DFT results

Ruddlesden-Popper phase Ba4Hf3O10, (001) film at -2% biaxial strain, space group Cmce by DFT (LDA) (remark: not checked against measurements) → strain energy relative to the stress-free cell 203.9 meV per formula unit, mean in-plane stress (positive if tensile) -6.2 GPa
perovskite SrTiO3:Ca (4 Ca_Sr per 8 f.u.), one quasi-random cell, (111) film at -2% biaxial strain, space group P1 by DFT (PBEsol) (remark: not checked against measurements; the perovskite cell's tilts and polarity may come from its cation order) → strain energy relative to the stress-free cell 49.4 meV per formula unit